r2SCAN run on a-Si-Al-Sc-O-N (cation ratio Si:Al:Sc = 69:25:6, N/(N+O) = 0.37) (remark: a learned potential made the glass) finished: formation energy = -2.228 eV/atom
r2SCAN+rVV10 run on a-Sn-Zn-O (cation ratio Sn:Zn = 80:20) (remark: a learned potential made the glass) finished: volumetric mass density = 6.489 g cm⁻³, Young modulus = 120.211 GPa, mean cationic coordination number ⟨CN⟩ = 5.611, mean nearest-neighbour bond distance = 2.058 Å, formation energy = -1.719 eV/atom
r2SCAN run on Co–Zr metallic glass (88 at.% Co and 12 at.% Zr) (remark: a learned potential made the glass; this method failed its lab check) finished: vibrational contribution to the thermal conductivity at 300 K = 0.86 W m-1 K-1
r2SCAN+rVV10 run on a-TaZrYScOx (Ta:Zr:Y:Sc = 34:30:20:16) (remark: a learned potential made the glass) finished: density d = 6.22 g cm⁻³